Computed values

[r2SCAN+rVV10] Si(100)-(2×1), with one NH2 and one H on each dimer, and every NH2 on the same side of the row, band of the antisymmetric N-H stretch of NH2 bonded to Si (one mode per cell) at the reacting site after the step N-H* + SiMe3(NMe2) → N-SiMe3* + HNMe2, 1.2 nm² cell (remark: the product may have lower forms): harmonic frequency = 3549 cm-1, anharmonic wavenumber estimated from a Morse potential = 3390 cm-1, harmonic frequency with H replaced by D = 2614 cm-1
[rev-vdW-DF2] α-cristobalite SiO2(101) surface with 4.9 single silanol groups per nm², band of the O-H stretch of OH bonded to Hf and Si (one mode per cell) at the reacting site after the step O-H* + Hf(OMe)4 → O-Hf(OMe)3* + MeOH, lateral cell size 1.6 nm² (remark: such values missed their lab check in r2SCAN+rVV10; the product may have lower forms): harmonic frequency = 3560 cm-1